Computed values

formula & symmetry & system & method & remark & result \\
\hline
spinel MgV2O4 & Fd-3m & Ca substituting for V, 25% Ca & hybrid DFT (HSE06) & not the ground state & total spin magnetic moment of the cell 5 μ_B; largest local magnetic moment (spin contribution) 1.575 μ_B \\
Ba$_{2}$SiSSe$_{3}$ & P2$_{1}$/m, #11 & P$_{Se}$ (site 1 of 2), 16.7% P doping & r2SCAN+D4 & - & total spin magnetic moment of the cell 1 μ_B; largest local magnetic moment (spin contribution) 0.399 μ_B \\
Ag$_{5}$Hg$_{4}$P$_{8}$Cl$_{5}$ & C2/m, #12 & V$_{Ag}$ (q = 0) (3-fold site), 44-site supercell & DFT (r2SCAN) & doubtful & total spin magnetic moment of the cell 0.000 μ_B; largest local magnetic moment (spin contribution) 0.000 μ_B \\
KMo$_{2}$O$_{2}$Cl$_{7}$ & C2/c, #15 & F$_{Cl}$ (site 4 of 4), 1 of 14 replaced & DFT (r2SCAN) & - & total spin magnetic moment of the cell 4 μ_B; largest local magnetic moment (spin contribution) 0.475 μ_B \\
K7TaAs4 & Pmn21 & neutral As vacancy (8-fold site), 24-atom cell & TM & - & total spin magnetic moment of the cell 1 μ_B; largest local magnetic moment (spin contribution) 0.304 μ_B \\
CsRb$_{3}$Cu$_{2}$As$_{2}$ & Pm, #6 & Sn$_{As}$ (9-fold site), 25% Sn doping & PBEsol+U & - & total spin magnetic moment of the cell 1 μ_B; largest local magnetic moment (spin contribution) 0.298 μ_B \\
BaH$_{2}$O$_{7}$Cl$_{2}$ & C2/c, #15 & Se$_{Cl}$, 1 of 4 replaced & DFT (r2SCAN) & - & total spin magnetic moment of the cell 1 μ_B; largest local magnetic moment (spin contribution) 0.216 μ_B \\
MgZnGa$_{2}$Al$_{2}$O$_{8}$ & Imm2, #44 & Mg$_{Ga}$ (q = 0), 28-site supercell & WC & - & total spin magnetic moment of the cell 0.999 μ_B; largest local magnetic moment (spin contribution) 0.132 μ_B \\
HfGeSiN$_{4}$ & I2$_{1}$2$_{1}$2$_{1}$, #24 & V$_{Ge}$ (q = 0), 28-site supercell & rSCAN & doubtful: the cell, or its vacuum, may be too small for this result & total spin magnetic moment of the cell 2 μ_B; largest local magnetic moment (spin contribution) 0.502 μ_B \\
PdTl$_{2}$F$_{6}$ & Fm$\bar{3}$m, #225 & Sn$_{Tl}$, 1 of 8 replaced & DFT (PBEsol) & - & total spin magnetic moment of the cell 1 μ_B; largest local magnetic moment (spin contribution) 0.563 μ_B \\
GeSi$_{2}$ & P6$_{3}$/mmc, #194 & V$_{Ge}$ (q = 0), 36-site supercell & DFT (r2SCAN) & doubtful: the moment doesn't fit the electron count, so bands are partly filled on this k-mesh & total spin magnetic moment of the cell 0.749 μ_B; largest local magnetic moment (spin contribution) 0.173 μ_B \\
cubic CdTe & - & Ta$_{Cd}$, 1 of 16 replaced & hybrid DFT (HSE06) & - & total spin magnetic moment of the cell 3 μ_B; largest local magnetic moment (spin contribution) 1.321 μ_B \\
Ag$_{2}$Bi$_{2}$O$_{2}$SSe & P4mm, #99 & P$_{S}$, 1 of 4 replaced & EV93 & doubtful & total spin magnetic moment of the cell 0.978 μ_B \\
Cs$_{2}$N$_{3}$Br & P4/mbm, #127 & V$_{Cs}$ (q = 0), 24-site supercell & DFT (PBEsol) & - & total spin magnetic moment of the cell 1 μ_B; largest local magnetic moment (spin contribution) 0.060 μ_B \\
full-Heusler MnCo$_{2}$Sn & - & Zn$_{Co}$, 1 of 16 replaced & DFT (PBEsol) & doubtful & total spin magnetic moment of the cell 39.1 μ_B \\
AgGa2S3I & Cm & P substituting for S (next to 2 Ag and 2 Ga), 1 in 15 & DFT (PBEsol) & doubtful: it relaxed to a cell whose proportions differ from the given one's by over 8% & total spin magnetic moment of the cell 1 μ_B; largest local magnetic moment (spin contribution) 0.233 μ_B \\